Calculated properties

## N<sub>2</sub>H<sub>4</sub> on an amorphous HfO<sub>2</sub> film surface with [OH] = 6.7 nm⁻², adsorbed without dissociation, 0.84/nm²
RPBE-D3//r2SCAN+rVV10 results
remark: not checked against measurements; one small patch, and a learned potential made the glass
adsorption energy (negative if bound): -1.25 eV